Simulation summary

[r²SCAN+rVV10 with HSE06 band edges] P4/mmm MnIr(112) on Pm-3m SrTiO3(110) (remark: this method failed a lab check: a barrier's change between two metals on one substrate): Schottky barrier to the conduction band = 0.404 eV, Schottky barrier to the valence band = 2.93 eV
[r²SCAN+rVV10] trigonal Hf₂N₂S (0001) on a cuprite Cu₂O (111) substrate: work per unit area to separate the interface into two free surfaces = 1.47 J m-2, shortest nearest-neighbor distance across the interface = 1.95 Å, interface dipole potential step ΔV = 0.0692 eV
[r²SCAN] trigonal Ti₆Ge₂C (space group P-3m1), (0001) surface: γ_surf = 2.0 J m-2
[r²SCAN+rVV10] orthorhombic PtGe (001) on a fcc Ac (100) substrate: work per unit area to separate the interface into two free surfaces = 2.84 J m-2, shortest nearest-neighbor distance across the interface = 2.97 Å, CPD = 2.12 eV